Calculated properties

a-SiO₂ surface at a coverage of 4.1 OH/nm², band of the bend of CH bonded to two C and Hf (the 5th highest in wavenumber of 6 such; 2 modes per cell) at the reacting site after the step O-H* + (O)2Hf(C5H5)(NMe2)* → (O)3Hf(C5H5)* + HNMe2 (earlier: HfCp(NMe2)3 binds at O-H and loses NMe2 as HNMe2, then the grafted group loses NMe2 as HNMe2 to another O-H), simulation cell of 1.5 nm²; r2SCAN+rVV10 (remark: such values missed their lab check in r2SCAN+rVV10; one small patch, and a learned potential made the glass; the product may have lower forms); intensity-weighted centroid of the harmonic frequencies: 921 cm⁻¹